Simulation summary

When YScN2 in I41/amd is calculated with PET-OMat-S+D3(BJ) (machine-learned potential), the lowest ω<sub>opt</sub>(Γ) (< 0 if imaginary) is 70.89 cm-1.
When CuMnSb in I-4m2 (+1% biaxial strain in the (100) plane) is calculated with rev-vdW-DF2 (remark: doubtful: the average over energy may be far from the value at the Fermi level itself, and can even change the other way), the DOS within ~0.4 eV of E<sub>F</sub> is 0.422 states/eV per atom.